First-principles data

| Crystal | Space group | Case | Theory | Result | observed |
|---|---|---|---|---|---|
| HfGeTe4 | Cm | temperature: 300 | Boltzmann equation in r2SCAN+rVV10 | mean width of the phonons, as a share of their frequency, in r2SCAN with dispersion forces at 300 K 1.3 %; share of the lattice thermal conductivity that is tunnelling between modes at 300 K by the Boltzmann equation in r2SCAN 3.15 % | - |
| (OF2)(SF6) | #1 | - | the Bethe-Salpeter equation for an X-ray absorption spectrum (on r2SCAN's bands) | cross-section at the first peak of the O K edge by the Bethe-Salpeter equation 10.75 Mb | - |
| beryllium silicon nitride | #26 | - | r²SCAN | bulk modulus 242 GPa | - |
| Sc3Hf2Pt2Au3Sn5 | #44 | temperature: 300, bands: hse06, carriers: holes, doping: 19 | strained cells' levels (r2SCAN, without spin-orbit coupling) | holes' deformation potential 2.6 eV | - |
| Mg4InGa3Sb4Se4(111) surface | #6 | - | r2SCAN+rVV10 | surface energy 0.61 J/m² | - |
| V5ReH3 | #8 | start: r²SCAN | G0W0 from r2SCAN | lifetime of electrons at 2 eV by G0W0 8.4 fs; inelastic mean free path of electrons at 2 eV by G0W0 1.7 nm; lifetime of holes at 2 eV by G0W0 6.3 fs; inelastic mean free path of holes at 2 eV by G0W0 1.0 nm; inelastic mean free path of electrons at 5 eV by G0W0 0.7 nm | - |
| ZnBeSiO4 | R-3 | - | r²SCAN | density 3.77 g/cm³; energy above competing phases 91 meV/atom; cohesive energy 5.59 eV/atom | - |
| TmTa5B12 | #47 | - | r²SCAN | formation energy -0.74 eV per atom | - |
| wurtzite-derived zinc silicon nitride | - | temperature: 300, grain: 20, mass of: Zn, mass: 28.0 | Boltzmann equation in r2SCAN, with Zn's mass set to 28 | mean lattice thermal conductivity at 300 K by the Boltzmann equation in r2SCAN, with one element's mass changed 73.23 W/(m K); lattice thermal conductivity in its best direction at 300 K by the Boltzmann equation in r2SCAN, with one element's mass changed 78.10 W/(m K); lattice thermal conductivity in its worst direction at 300 K by the Boltzmann equation in r2SCAN, with one element's mass changed 68.91 W/(m K); ratio of the best direction's lattice thermal conductivity to the worst's at 300 K by the Boltzmann equation in r2SCAN, with one element's mass changed 1.13; mean lattice thermal conductivity with one isotope of each element at 300 K by the Boltzmann equation in r2SCAN, with one element's mass changed 75.11 W/(m K); mean width of the phonons, as a share of their frequency, at 300 K by the Boltzmann equation in r2SCAN, with one element's mass changed 0.60 % | - |
| In2Se3 | Cc | temperature: 600, bands: hse06, carriers: electrons, doping: 19 | strained cells' levels (r2SCAN, without spin-orbit coupling) | electrons' deformation potential 2.6 eV | - |
| Bi4Te | #156 | - | HSE06, intrinsic part, bands filled at 300 K | spin Hall conductivity in HSE06 771 ħ/e S/cm; spin Hall conductivity in HSE06 with the spin along its own flow 181 ħ/e S/cm | - |
| IrSi2 | #225 | - | the bands' velocities (r2SCAN, with PBEsol's spin-orbit correction) | plasma energy in r2SCAN, with any correction for spin-orbit coupling 6.25 eV | - |
| LiPd2Al4 | R-3m | - | r²SCAN | width of the clear window above the lowest plasmon 0.00 eV; width of the hyperbolic range of photon energy 0.00 eV; chroma C* 39; lightness L* 78; redness a* 28; yellowness b* 26 | - |
| cubic KTO | - | - | r²SCAN | bulk modulus 209 GPa | bulk modulus 235 GPa (cubic perovskite, adiabatic) |
| NiGa2(331) surface | #225 | no spin | GGA-PBEsol | work function 4.57 eV | - |
| NbRuSi | P-62m | - | isotropic Eliashberg theory in r2SCAN | superconducting temperature by isotropic Eliashberg theory 14.9 K | NbRuSi (TiFeSi type, oI36, Ima2): superconducting temperature 2.65 K |